Computed values

Within r2SCAN shifted to the HSE06 gap+SOC, monoclinic ScPaSr2Sb4 (space group P2/m) is found to have a zero-frequency electronic refractive index of 4.05, a high-frequency dielectric constant of 16.4, an optical constant n at 589 nm of 3.26, an optical birefringence (λ → ∞) of 0.504, a 589 nm birefringence of 0.351 and a photon energy at which the direct absorption coefficient reaches 1 μm⁻¹ of 0.67 eV.